DFT results

When the aqueous reaction H2O + GeF3(SiH3) → GeF3(OH) + SiH4 (undissociated molecules at 1 mol/L in pure water, no explicit solvent) is calculated with ωB97M-V/SMD//B3LYP-D4 (remark: checked against only a few measurements), the ΔG of reaction (25 °C) is 4.5 kJ/mol and the ΔE_elec of reaction is 21.4 kJ/mol.
When the solution-phase reaction HF + SiCl(OH)(OSiH3)2 → HCl + SiF(OH)(OSiH3)2 (solvent: water) (undissociated molecules at 1 mol/L in pure water, no explicit solvent) is calculated with ωB97M-V/C-PCM//B3LYP-D4 (remark: checked against only a few measurements), the ΔG of reaction (25 °C) is -47.2 kJ/mol.
When the solution-phase reaction NH2OH + SiH(OSiH3)3 → Si(ONH2)(OSiH3)3 + H2 (solvent: water) (undissociated molecules at 1 mol/L in pure water, no explicit solvent) is calculated with r2SCAN-D4/SMD//B3LYP-D4 (remark: checked against only a few measurements), the ΔG of reaction (25 °C) is -80.2 kJ/mol.
When the solution-phase reaction CH3C(O)OOH + GeH2F(GeH3) → CH3COOH + GeH2F(OGeH3) (solvent: water) (undissociated molecules at 1 mol/L in pure water, no explicit solvent) is calculated with LC-ωPBE-D3(BJ)/SMD//B3LYP-D4 (remark: checked against only a few measurements), the ΔG of reaction (25 °C) is -369.9 kJ/mol.